DFT results

Task: estimate the rev-vdW-DF2 result for Mo(CH3) adsorbed on Mo(110).
Answer: net Bader charge on the adsorbate -0.22 e, work function change on adsorption (one adsorbate per 1.12 nm²) -0.45 eV and highest harmonic wavenumber of the adsorbate 2979 cm-1

Q: What does HSE06 give for CrB-type ZrAl [Cmcm] (r2SCAN structure, axes a < c < b)?
A: The ballistic conductance per area (across the (001) plane) is 0.399 ×10¹⁵ S/m², the ballistic conductance per area (across the (100) plane) is 0.809 ×10¹⁵ S/m², the ballistic conductance per area (across the (010) plane) is 0.386 ×10¹⁵ S/m², the ballistic conductance per area (across the (110) plane) is 0.784 ×10¹⁵ S/m², the ballistic conductance per area (across the (101) plane) is 0.708 ×10¹⁵ S/m² and the ballistic conductance per area (across the (011) plane) is 0.399 ×10¹⁵ S/m².

Task: estimate the optB88-vdW//r2SCAN+rVV10 result for the reaction O-H* + Hf(MeCp)2Me2 → O-Hf(MeCp)Me2* + MeCpH (Hf(MeCp)2Me2 = dimethylbis(methylcyclopentadienyl)hafnium) at a full inhibitor layer of acetic acid (bound by AcOH + OH* → C2H3O2* + H2O; 6.7 per nm²), less one molecule per cell, on OH-terminated amorphous HfO2 (6.7 OH nm⁻²) (1.19 nm² cell) (remark: not checked against measurements; a higher saddle may lie on the way; a surface atom is drawn up, over an unknown barrier; from a constrained structure, not a true saddle; one patch of a glass that a learned potential made; the true top may be higher).
Answer: transition-state energy (relative to the separated reactants) 1.29 eV, activation barrier (from the adsorbed state) 2.33 eV and shift of the transition-state energy by the inhibitor (inhibited less uninhibited surface, each at its best site) 1.49 eV

Q: What does scalar-relativistic CCSD(T) give for the isolated neutral Cl–Pt diatomic system (lowest electronic state found, head-on collision, by centre-of-mass energy) (remark: not checked against measurements)?
A: The distance of closest approach (at 300 eV) is 0.837 Å and the distance of closest approach (at 1000 eV) is 0.604 Å.

Task: estimate the scalar-relativistic r2SCAN result for an isolated pair of neutral S and Pd atoms (lowest electronic state found, relative to the separate atoms) (remark: not checked against measurements).
Answer: interaction energy (1.2 Å apart) 36.80 eV, interaction energy (1.3 Å apart) 21.68 eV, interaction energy (1.4 Å apart) 12.06 eV, interaction energy (1.5 Å apart) 5.854 eV, interaction energy (1.6 Å apart) 1.882 eV and interaction energy (1.8 Å apart) -2.076 eV

Task: estimate the PBEsol ΔSCF on r2SCAN+rVV10 geometries result for a surface Ru atom (bonded to 9 Ru, and to Al and C of the adsorbate; 0.1 Å above the adsorbate-free surface's top heavy atom; one of 2 alike) beside intact adsorbed AlMe2(OiPr) on clean Ru(0001) (coverage 0.99 per nm²) (remark: its lab check passed, but had no case like this; at best metastable, as a reacted form is lower).
Answer: core-level Ru 3d5/2 binding energy (from the Fermi level, calibrated to one measured line) 279.72 eV and core-level Ru 3d5/2 binding-energy shift (relative to the substrate's own line) -0.27 eV

Q: What does HSE06 ΔSCF on r2SCAN+rVV10 geometries give for a C atom (bonded to 3 H and Al; one of 2 alike) of intact adsorbed AlMe2F on hydroxylated (0001) surface of α-Al2O3 with a bridging OH density of 15.3 nm⁻² (coverage 0.73 per nm²) (remark: its lab check passed, but had no case like this)?
A: The core-level C 1s binding energy (from the vacuum level of the adsorbate-free surface, calibrated to one measured line) is 287.66 eV.

Q: What does r2SCAN + harmonic transition-state theory give for a Si dangling bond backed by two Si and one O near the SiO2/Si0.75Ge0.25(001) interface, with the Si0.75Ge0.25 strained to Si (0.7 Å into the Si0.75Ge0.25 from interface 2, total charge -1, reaction: Si-H + H in a bond of the channel → bare Si + H2) (remark: one path at one site in one model; the bonds that change differ from those named; the products have a lower arrangement; only H's modes are counted; no tunnelling; the same calculation in HSE06 missed its lab check)?
A: The kinetic isotope effect on the reverse rate, hydrogen over deuterium (at 125 °C) is 3.3 and the kinetic isotope effect on the reverse rate, hydrogen over deuterium (at 400 °C) is 2.4.

Q: What does r2SCAN+rVV10 give for an O atom (bonded to C, and to Si of the surface; O-C 1.39 Å, O-surface Si 1.75 Å) of intact adsorbed W(CO)6 on CoSi2(111) without adsorbates, its outer trilayer consisting of one Co plane between two Si planes (coverage 0.91 per nm²) (remark: partly dissociated, with a bond stretched by over 18%; at best metastable, as a reacted form is lower)?
A: The height above the adsorbate-free surface's top heavy atom is 1.3 Å.

Q: What does ωB97X-D3(BJ) give for the gas-phase oxidative addition Ir(MeCp) + NH3 → IrH(MeCp)(NH2)?
A: The Hirshfeld charge on the Ir in the first reactant is 0.03 e, the N-H distance (reacting bond in the second reactant) is 1.01 Å, the N-H Mayer bond order (reacting bond in the second reactant) is 1.00 and the Hirshfeld charge on the N in the second reactant is -0.33 e.

Q: What does r2SCAN + T-matrix and Boltzmann transport give for a phosphorus substitutional on zinc (PZn) in wurtzite zinc oxide [P63mc] (charge +3, no free-carrier scattering, 1e20 defects/cm³) (remark: this method missed its lab check on dopants that give free carriers; the defect's scattering is probably a little low)?
A: The mean phonon-defect scattering rate from the force-constant change alone (1.5 THz) is 8.7 ns⁻¹, the mean phonon-defect scattering rate from the force-constant change alone (2 THz) is 120 ns⁻¹, the mean phonon-defect scattering rate from the force-constant change alone (3 THz) is 130 ns⁻¹ and the mean phonon-defect scattering rate from the force-constant change alone (4 THz) is 130 ns⁻¹.

Task: estimate the RPBE + harmonic transition-state theory on rescaled r2SCAN geometries and vibrations result for an added chlorine atom in amorphous Ru50Ta50 (mean over cells, no tunneling) (remark: not checked against measurements; a site's energy may be too low, if the glass itself settled; an unconverged hop may be higher; for H in metallic glasses such barriers are mostly above the measured ones; a learned potential made the glass; may be off by several orders of magnitude).
Answer: log10 of the diffusivity in m²/s (25 °C) -41.4, log10 of the diffusivity in m²/s (100 °C) -34.4 and log10 of the diffusivity in m²/s (400 °C) -22.2